We ran HSE06 on r²SCAN geometries on a Zn atom (bonded to 4 O; 2.48 Å from the defect) at an O vacancy holding two H (charge +2; as one H on metal and a hydroxyl; the missing O was bonded to 2 Ga and 1 Zn; nearest metals Ga at 1.7 Å, Zn at 1.9 Å, Ga at 2.5 Å, Ga at 3.1 Å and In at 3.5 Å) in In-Ga-Zn oxide (amorphous, 1:3:2 metal atomic ratio) (remark: such values missed their lab check; a learned potential made the glass) and found that its quadrupole coupling C_Q of ⁶⁷Zn is -17.9 MHz.

When the reaction MoCl5 → MoCl4* + Cl* at a full inhibitor layer of aniline (bound by aniline + OH* → C6H6N* + H2O; 2.7 per nm²), less one molecule per cell, on amorphous TiO$_{2}$ with 4.1×10¹⁴ OH/cm² (1.46 nm² of surface per supercell) is calculated with r²SCAN+rVV10 (remark: not checked against measurements; one patch of a glass that a learned potential made), the transition-state energy (relative to the separated reactants) is -0.70 eV, the activation barrier (from the adsorbed state) is 1.11 eV, the shift of the transition-state energy by the inhibitor (inhibited less uninhibited surface, each at its best site) is 0.71 eV and the reaction energy (from the separated reactants to the adsorbed products) is -1.46 eV.

We ran r²SCAN on Ni on Au's site at the intrinsic stacking fault on (111) in Au (Fm-3m) (remark: this method missed its lab check) and found that its change in the fault energy per 1% of sites (estimated for a dilute random solution) is 2.7 mJ/m².

We ran HSE on C on O's site next to F on O's site in bixbyite In2O3 (Ia-3) (in its lowest form at each charge) (remark: not checked against measurements) and found that its change in formation energy at a hydrostatic volume change of -1.5% (charge -1, Fermi level at the valence band top) is 175 meV, its change in formation energy at a hydrostatic volume change of +1.5% (charge -1, Fermi level at the valence band top) is -175 meV, its change in formation energy at -2% biaxial strain in the (001) plane in the most favourable orientation (charge -1, Fermi level at the valence band top) is 163 meV, its change in formation energy at -1% strain under uniaxial stress along [110] in the most favourable orientation (charge -1, Fermi level at the valence band top) is 16 meV and its change in formation energy at +1% strain under uniaxial stress along [110] in the most favourable orientation (charge -1, Fermi level at the valence band top) is -58 meV.

We ran transition-state theory on RPBE//r²SCAN+rVV10 on the reaction H* + H* → H2(g) (recombinative desorption) at neighbouring atoms of two dimers in one row (Si-H and Si-H) on otherwise clean Si(001)-2×1, with one Ga atom as the first atom's partner in its dimer (2.36 nm² cell) (remark: r2SCAN+rVV10 missed its lab check on barriers; a bare dimer is flat rather than buckled in some state) and found that its log10 of the rate constant of crossing the barrier in s⁻¹ (400 °C) is -0.9, its log10 of the rate constant of crossing the barrier in s⁻¹ (600 °C) is 2.6, its log10 of the rate constant of crossing the barrier in s⁻¹ (800 °C) is 4.8 and its log10 of the rate constant of crossing the barrier in s⁻¹ (1000 °C) is 6.2.

When SiHMe3 adsorbed on Ru(0001), with a quarter layer of O in hcp hollows (2×2) (coverage 0.99 per nm², reacted: split into SiC3H9 (on O) and H (on Ru), 1 Si-H bond opened) is calculated with r²SCAN+rVV10 (remark: not checked against measurements; other products may be lower), the reactive adsorption energy from the gas (negative if exothermic) is -2.08 eV.

We ran DFT-LDA on rock-salt MgO ((001) film at +1% biaxial strain, space group I4/mmm) (remark: not checked against measurements) and found that its strain energy relative to the stress-free cell is 4.0 meV per formula unit and its mean in-plane stress (positive if tensile) is 3.5 GPa.

When an inhibitor layer of 1-octanethiol (bound by OctSH → C8H17S* + ½ H2) on Cu(111) (clean surface) (1.48 nm² of surface per supercell) is calculated with r²SCAN+rVV10 (remark: this method missed its lab check on layers' densities and losses), the reaction energy per added molecule (from 4 to 4.7 per nm²) is -1.42 eV, the reaction energy per added molecule (from 4.7 to 5.4 per nm²) is -1.61 eV, the reaction energy per added molecule (from 5.4 to 6.1 per nm²) is -2.42 eV and the reaction energy per added molecule (from 6.1 to 6.7 per nm²) is 2.52 eV.

When an As$_{\mathrm{Si}}$-F$_{\mathrm{i}}$ pair in α-quartz silicon(IV) oxide (P3$_{2}$21, no. 154) (charge-state-specific ground-state geometry) is calculated with HSE (remark: the supercell may bias an open shell's anisotropy; it may have changed its form; not checked against measurements), the transition level above the valence band top at a hydrostatic volume change of -1.5% (+1/0) is 0.167 eV.

When AbA BcB-stacked Janus bilayer WSSe (Se-W-S/S-W-Se) (stacking order: bottom → top, anions: uppercase, doping: symmetric dual gate, carrier temperature: 300 K, geometry: fixed) is calculated with r²SCAN+rVV10 (remark: not checked against measurements), the share of the carriers on layer 1 from the bottom with 0.3×10¹³ electrons per cm² is 0.74, the share of the carriers on layer 2 from the bottom with 0.3×10¹³ electrons per cm² is 0.26, the share of the carriers on layer 1 from the bottom with 1×10¹³ electrons per cm² is 0.65, the share of the carriers on layer 2 from the bottom with 1×10¹³ electrons per cm² is 0.35, the share of the carriers on layer 1 from the bottom with 3×10¹³ electrons per cm² is 0.57 and the share of the carriers on layer 2 from the bottom with 3×10¹³ electrons per cm² is 0.43.

We ran rev-vdW-DF2 on Sn at the S site of monolayer SnS in its puckered, phosphorene-type phase (free-standing) (remark: a further charge may be stable) and found that its most stable charge with Fermi level in mid gap is 0.00 e.

We ran r²SCAN+rVV10 on the reaction PH3(g) → PH2* + H* (dissociative adsorption) at the two atoms of one dimer (bare Si and bare Si) on clean Si(001)-2×1, with one Ge atom in the nearest like top site that isn't bonded to the site (2.36 nm² cell) (remark: this method missed its lab check on barriers; the adsorbed state is at another site) and found that its activation barrier (from the adsorbed state) is 0.80 eV.

We ran r²SCAN-D4//ωB97X-D3(BJ) on the gas-phase protolysis TaBr5 + N2H4 → Ta(NH2NH)Br4 + HBr (remark: the same calculation in ωB97M-V missed its lab check on transition metals' reaction enthalpies) and found that its reaction enthalpy at 298 K is -29.0 kJ/mol.

When wz-GaN with a cation-site Gd concentration of 16.7% ((0001) film, in-plane biaxial strain +1%, a single quasi-random Ga$_{40}$Gd$_{8}$N$_{48}$ configuration) is calculated with r²SCAN+rVV10 (remark: not checked against measurements), the longitudinal sound speed along c at open circuit is 6.69 km/s.

When the gas-phase dissociative electron attachment e⁻ + IrCp(C2H4)(CO) → Ir(C2H4)(CO)⁻ + Cp is calculated with ωB97M-V//ωB97X-D3(BJ) (remark: not checked against measurements), the thermochemical threshold energy at 0 K is 2.68 eV.

When Ge–Sn bond cleavage in GeF$_{3}$-SnH$_{3}$ (a cluster model of GeSn) by HF$_{2}$⁻ in aqueous solution (3 additional explicit water molecules, 1 M etchant, associative mechanism) is calculated with LC-ωPBE-D3(BJ)/SMD//B3LYP-D4 (remark: this method missed its lab check; the change with temperature is unreliable; B3LYP-D4 and ωB97M-V disagree, so the saddle may be misplaced), the log10 of the Eyring rate per bond in s⁻¹ (80 °C, 1 mol/L of etchant) is -8.7.

We ran r²SCAN with a full core hole on the mean spectrum of 8 random O atoms in amorphous InGaZnO$_{4}$ (quenched structure 1, no defects, broadening of 1 eV, energy axis shifted so the ZnO peak matches experiment) (remark: not checked against measurements; a learned potential made the glass) and found that its peak cross-section of the O K-edge absorption (the only peak) is 0.94 Mb.

When a C atom (bonded to H, O and 2 C) of intact adsorbed iPrOH on clean (100) surface of germanium with p(2×2) ordering of buckled dimers (surface coverage 0.78 nm⁻²) is calculated with r²SCAN ΔSCF on r²SCAN+rVV10 geometries (remark: less sure, as electrons probably drifted into a level that the hole pulls down), the core-level C 1s binding energy (from the vacuum level of the adsorbate-free surface, calibrated to one measured line) is 291.71 eV.

When an atomic Ti overlayer on the Al-terminated γ-TiAl(110) surface (slab area 1.37 × 10⁻¹⁴ cm² per cell) is calculated with rev-vdW-DF2 (remark: not checked against measurements; lies above a mixture of thinner and denser layers in rev-vdW-DF2), the mean formation energy per adsorbate (4.4 per nm², against Ti(s)) is 0.35 eV, the mean formation energy per adsorbate (11.7 per nm², against Ti(s)) is 0.21 eV, the mean formation energy per adsorbate (13.1 per nm², against Ti(s)) is 0.18 eV and the mean formation energy per adsorbate (16.1 per nm², against Ti(s)) is 0.14 eV.

We ran harmonic transition-state theory on rev-vdW-DF2 on the reaction Co(Me-amd)* + H* → Co* + HMe-amd* on Co(0001) (HMe-amd: N,N'-dimethylacetamidine, Me-amd: N,N'-dimethylacetamidinate) (remark: this method missed its lab check on barriers; the saddle is only one stage's, and another may be higher; DFT didn't follow the whole path) and found that its log10 of the forward rate constant in s⁻¹ (200 °C, per site at unit coverages) is -3.0, its log10 of the forward rate constant in s⁻¹ (300 °C, per site at unit coverages) is -0.1, its log10 of the forward rate constant in s⁻¹ (400 °C, per site at unit coverages) is 1.9 and its log10 of the backward rate constant in s⁻¹ (300 °C, per site at unit coverages) is 4.9.

We ran HISS on a Si dangling bond (backed by three O) near the interface of SiO2 on Si0.75Ge0.25(001) strained to Si (3.6 Å into the amorphous SiO2 from interface 2, total charge 0, reaction: Si-H + H2O → Si-OH + H2) (remark: one path at one site in one model; an end point may not be fully relaxed; the path dips below its start; not checked against measurements) and found that its energy of the initial state relative to the neutral passivated site alone and H2O in the gas is -0.17 eV.

We ran TASK on W on Ga's site near the interface of amorphous HfO2 on amorphous InGa3Zn2O8 (4.0 Å into the amorphous InGa3Zn2O8 from interface 1) (remark: one site in one model; the glass itself may hold the carrier; includes a wider rearrangement of the stack; the same calculation in HSE06 missed its lab check) and found that its transition level above valence band of amorphous InGa3Zn2O8 (+3/+2) is 2.41 eV.

When Nb-substituted 2H-MoSe$_{2}$ (P63/mmc, 12.5% of the Mo sublattice, 2.0×10²¹ dopants/cm³) (bulk layered compound, periodic impurities in the neutral charge state, lattice vectors from r2SCAN+rVV10 before doping, SOC off) is calculated with LAK on r²SCAN+rVV10 geometries (remark: not checked against measurements), the shift on doping of the lowest level into which the conduction band edge splits (minority spin) is 0.090 eV, the spectral weight of the lowest level into which the conduction band edge splits (minority spin) is 82 %, the shift on doping of the second-lowest level into which the conduction band edge splits (minority spin) is 0.200 eV and the spectral weight of the second-lowest level into which the conduction band edge splits (minority spin) is 11 %.

We ran RPBE//rev-vdW-DF2 on solid iridium formation via IrF$_{6}$(g) + 3/2 CH$_{3}$OH(g) → Ir(s) + 3/2 CO(g) + 6 HF(g) (remark: this method missed its lab check, putting depositions too far uphill) and found that its electronic reaction energy is -3.82 eV, its reaction free energy with each gas at 1 bar (200 °C) is -7.46 eV, its reaction free energy with each gas at 1 bar (300 °C) is -8.16 eV and its reaction free energy with each gas at 1 bar (400 °C) is -8.85 eV.